an isolated pair of neutral V and Bi atoms, lowest electronic state found, head-on collision, by centre-of-mass energy; scalar-relativistic LDA (remark: not checked against measurements; lacks spin-orbit coupling, which matters here); r_min(E = 1 eV) 1.922 angstrom; r_min(E = 3 eV) 1.845 angstrom; r_min(E = 10 eV) 1.671 angstrom; r_min(E = 30 eV) 1.445 angstrom; r_min(E = 100 eV) 1.163 angstrom
H–Pt pair (neutral atoms, isolated), lowest electronic state found, head-on collision, by centre-of-mass energy; scalar-relativistic PBE0 (remark: not checked against measurements; lacks spin-orbit coupling, which matters here); r_min(E = 1 eV) 1.086 angstrom; r_min(E = 3 eV) 1.029 angstrom; r_min(E = 10 eV) 0.906 angstrom; r_min(E = 30 eV) 0.742 angstrom; r_min(E = 100 eV) 0.544 angstrom
an isolated pair of neutral Y and I atoms, lowest electronic state found, head-on collision, by centre-of-mass energy; scalar-relativistic PBE0 (remark: not checked against measurements); r_min(E = 1 eV) 2.090 angstrom; r_min(E = 3 eV) 2.011 angstrom; r_min(E = 10 eV) 1.835 angstrom; r_min(E = 30 eV) 1.592 angstrom; r_min(E = 100 eV) 1.259 angstrom; r_min(E = 300 eV) 0.965 angstrom
an isolated pair of neutral B and I atoms, lowest electronic state found, head-on collision, by centre-of-mass energy; scalar-relativistic ωB97M-V (remark: not checked against measurements); r_min(E = 1000 eV) 0.4107 angstrom; r_min(E = 3000 eV) 0.2577 angstrom
Ar–Ru pair (neutral atoms, isolated), lowest electronic state found, head-on collision, by centre-of-mass energy; scalar-relativistic r2SCAN (remark: not checked against measurements); r_min(E = 1 eV) 2.229 angstrom; r_min(E = 3 eV) 1.882 angstrom; r_min(E = 10 eV) 1.586 angstrom; r_min(E = 30 eV) 1.314 angstrom; r_min(E = 100 eV) 1.030 angstrom; r_min(E = 300 eV) 0.802 angstrom
Sc–Cs pair (neutral atoms, isolated), lowest electronic state found, head-on collision, by centre-of-mass energy; scalar-relativistic MP2 (remark: not checked against measurements); r_min(E = 1000 eV) 0.614 angstrom; r_min(E = 3000 eV) 0.427 angstrom
an isolated pair of neutral Ne and K atoms, lowest electronic state found, head-on collision, by centre-of-mass energy; scalar-relativistic ωB97M-V (remark: not checked against measurements); r_min(E = 1 eV) 2.025 angstrom; r_min(E = 3 eV) 1.756 angstrom; r_min(E = 10 eV) 1.454 angstrom; r_min(E = 30 eV) 1.149 angstrom; r_min(E = 100 eV) 0.812 angstrom; r_min(E = 300 eV) 0.593 angstrom
an isolated pair of neutral Ar and Te atoms, lowest electronic state found, head-on collision, by centre-of-mass energy; scalar-relativistic LDA (remark: not checked against measurements); r_min(E = 1 eV) 2.265 angstrom; r_min(E = 3 eV) 1.983 angstrom; r_min(E = 10 eV) 1.701 angstrom; r_min(E = 30 eV) 1.438 angstrom; r_min(E = 100 eV) 1.134 angstrom; r_min(E = 300 eV) 0.849 angstrom
Na–Pt pair (neutral atoms, isolated), lowest electronic state found, head-on collision, by centre-of-mass energy; scalar-relativistic CCSD(T) (remark: not checked against measurements); r_min(E = 1000 eV) 0.539 angstrom
Xe–Os pair (neutral atoms, isolated), lowest electronic state found, head-on collision, by centre-of-mass energy; scalar-relativistic PBE0 (remark: not checked against measurements; lacks spin-orbit coupling, which matters here); r_min(E = 1 eV) 2.434 angstrom; r_min(E = 3 eV) 2.107 angstrom; r_min(E = 10 eV) 1.831 angstrom; r_min(E = 30 eV) 1.569 angstrom; r_min(E = 100 eV) 1.280 angstrom
Si–Ba pair (neutral atoms, isolated), lowest electronic state found, head-on collision, by centre-of-mass energy; scalar-relativistic PBE0 (remark: not checked against measurements); r_min(E = 1 eV) 2.045 angstrom; r_min(E = 3 eV) 1.907 angstrom; r_min(E = 10 eV) 1.680 angstrom; r_min(E = 30 eV) 1.428 angstrom; r_min(E = 100 eV) 1.118 angstrom; r_min(E = 300 eV) 0.816 angstrom
Sn–W pair (neutral atoms, isolated), lowest electronic state found, head-on collision, by centre-of-mass energy; scalar-relativistic r2SCAN (remark: not checked against measurements; lacks spin-orbit coupling, which matters here); r_min(E = 1 eV) 2.052 angstrom; r_min(E = 3 eV) 1.947 angstrom; r_min(E = 10 eV) 1.761 angstrom; r_min(E = 30 eV) 1.531 angstrom; r_min(E = 100 eV) 1.245 angstrom